Calculated properties

| formula | case | functional | remark | result |
|---|---|---|---|---|
| isolated HfO₂(111) slab of 5 cation planes built from the cubic P4̄3m phase | in-plane lattice relaxed, with areas as cut, bare, held to its symmetry | r2SCAN+rVV10 | not checked against measurements; keeps its phase only while its symmetry is held | average bond length in cation layer 1 from the surface with the higher vacuum level 2.152 angstrom; average bond length in cation layer 2 from the surface with the higher vacuum level 2.145 angstrom; average bond length in cation layer 3 from the surface with the higher vacuum level 2.147 angstrom; average bond length in cation layer 4 from the surface with the higher vacuum level 2.144 angstrom; average bond length in cation layer 5 from the surface with the higher vacuum level 2.160 angstrom |
| Pca2_1 ZrO₂ (111) slab in vacuum (5 cation layers) | polar c axis, 46 Å² surface cell with 2 H₂O adsorbed per face and 1 H⁺ moved from the P+ face to the P− face | r2SCAN+rVV10 | not checked against measurements | mean cation–anion bond length in cation layer 1 (numbered from the positively polarized face) 2.167 angstrom; mean cation–anion bond length in cation layer 2 (numbered from the positively polarized face) 2.150 angstrom; mean cation–anion bond length in cation layer 3 (numbered from the positively polarized face) 2.148 angstrom; mean cation–anion bond length in cation layer 4 (numbered from the positively polarized face) 2.147 angstrom; mean cation–anion bond length in cation layer 5 (numbered from the positively polarized face) 2.143 angstrom |
| Pca2_1 Hf₀.₅Zr₀.₅O₂ (101) slab in vacuum (6 cation layers) | polarization along c, alternating Hf and Zr planes, 1 F⁻ adsorbed on the positive surface and as many O replaced by F on the negative surface per 37 Å² cell | r2SCAN+rVV10 | not checked against measurements | mean cation–anion bond length in cation layer 1 (numbered from the positively polarized face) 2.054 angstrom; mean cation–anion bond length in cation layer 2 (numbered from the positively polarized face) 2.146 angstrom; mean cation–anion bond length in cation layer 3 (numbered from the positively polarized face) 2.139 angstrom; mean cation–anion bond length in cation layer 4 (numbered from the positively polarized face) 2.141 angstrom; mean cation–anion bond length in cation layer 5 (numbered from the positively polarized face) 2.138 angstrom; mean cation–anion bond length in cation layer 6 (numbered from the positively polarized face) 2.054 angstrom |